pristine Cu(111), surface Cu atom (bonded to H and 9 Cu; level with the adsorbate-free surface's top heavy atom; one of 3 alike) beside the adsorbed product of the step Me* → CH2* + H* (earlier: Me is adsorbed alone), areal coverage of 1.14 per square nanometer | r2SCAN ΔSCF on r2SCAN+rVV10 geometries (remark: the product may have lower forms) | core-level Cu 2p3/2 binding energy (from the Fermi level, calibrated to one measured line) 932.68 eV | core-level Cu 2p3/2 binding-energy shift (relative to the substrate's own line) -0.12 eV | initial-state part of the Cu 2p3/2 shift (relative to the substrate's own line) -0.18 eV | final-state (screening) part of the Cu 2p3/2 shift (relative to the substrate's own line) 0.06 eV
clean (111)-oriented Cu2O surface, surface Cu atom (bonded to O, and to Cl of the adsorbate; 0.6 Å below the adsorbate-free surface's top heavy atom) beside reacted SiHCl3 (split into Cl2HSi (on Cu and O) and Cl (on Cu)), areal coverage of 0.81 per square nanometer | HSE06 ΔSCF on r2SCAN+rVV10 geometries (remark: its lab check passed, but had no case like this; another termination may be more stable; the surface is metastable, as it has a lower form; includes a rearrangement of the slab; its calibration, in a metal, may not carry over; other products may be lower; less sure for a transition metal in a compound) | core-level Cu 2p3/2 binding energy (from the vacuum level of the adsorbate-free surface, calibrated to one measured line) 937.88 eV